Calculated properties

crystal & case & theory & remark & ionization potential [eV] \\
\hline
GeSe & sheet & DFT-r2SCAN & - & 4.3 \\
Bi2As2Se3TeS2 & ultrathin sheet, same cell size and shape as Bi2Sb2Se3TeS2 & DFT-PBEsol & - & 5.6 \\
Mo3SSe5 & ultrathin sheet & DFT-PBEsol & doubtful & 5.3 \\
Ge2PBr & ultrathin sheet, under an in-plane biaxial strain of +2.4% & DFT-PBE & - & 5.5 \\
HgCl2 & sheet & DFT-PBEsol & - & 7.6 \\
GeSb2Se2Te2 & ultrathin sheet & DFT-PBEsol & doubtful & 4.9 \\
Sn2SSe & ultrathin sheet & DFT-PBEsol & - & 4.3 \\
InGaSe2 & ultrathin sheet, same cell size and shape as InGaS2 & DFT-PBE & doubtful & 5.7 \\
YAsSe2Te & ultrathin sheet & DFT-PBE & doubtful & 6.6 \\
InSe & ultrathin sheet, +2.4% in-plane uniaxial strain perpendicular to the shortest lattice vector, other dimensions fixed & DFT-PBE & - & 5.9 \\
CoBr2 & ultrathin sheet & DFT-HSE06 & - & 7.1 \\
Ga2Te2ClI & ultrathin sheet, under an in-plane biaxial strain of +3% & PW91 & doubtful & 6.0 \\
Ge4P2BrCl & sheet & DFT-PBEsol & doubtful & 5.4 \\
ZrTiSe4 & ultrathin sheet & HSE03 & doubtful: the step to a band edge, which was taken from another method's bands, may not hold here & 5.4 \\
SnGeSe2 & ultrathin sheet, under an in-plane biaxial strain of +1.5% & DFT (LDA) & - & 5.0 \\
Sb2OS2 & ultrathin sheet, uniaxial strain of +1.2% in the sheet plane, transverse to the shortest primitive vector & DFT-HSE06 & - & 5.9 \\
ZrTiSn2S8 & ultrathin sheet & DFT-r2SCAN & - & 6.8 \\
La2O2Sb2Se3S & ultrathin sheet & DFT-HSE06 & doubtful & 4.8 \\
HfSeTe & sheet & DFT-r2SCAN & - & 5.0 \\
Sn2S3Se & ultrathin sheet, under an in-plane biaxial strain of +3% & DFT-PBEsol & doubtful & 6.5 \\
MoSSe & ultrathin sheet, under an in-plane biaxial strain of +2% & DFT-r2SCAN & doubtful & 6.0 \\
GeO & ultrathin sheet & DFT-PBEsol & - & 5.7 \\
Bi3SbS3Te3 & ultrathin sheet, under an in-plane biaxial strain of -1% & DFT-PBE & doubtful & 5.6 \\
Re3Te2Se2Br & sheet, +1% biaxial strain in its plane & DFT-PBEsol & - & 6.0 \\